Compound, Symmetry, Case, Theory, Result
Cu3Au-type Pt3Ti, -, +2.4% biaxial (001) strain at constant perpendicular cell length, LDA, density of states within about 0.2 eV of the Fermi level 0.431 states/eV per atom; mean Fermi velocity 2.458 10⁵ m/s
MnYSi, P4/nmm, -, RPBE, density of states within about 0.2 eV of the Fermi level 0.664 states/eV per atom; spin polarisation near the Fermi level -46.33 %; largest spin moment on one atom 2.313 μB
SnCdAgMg, F-43m, -, PBEsol, density of states within about 0.2 eV of the Fermi level 0.476 states/eV per atom; mean Fermi velocity 10.53 10⁵ m/s
RuPdCoFe, Pmmm, at the lattice parameters of FeCoPdNi, PBE, density of states within about 0.2 eV of the Fermi level 1.141 states/eV per atom; mean Fermi velocity 3.186 10⁵ m/s; spin polarisation near the Fermi level 14.99 %; largest spin moment on one atom 2.355 μB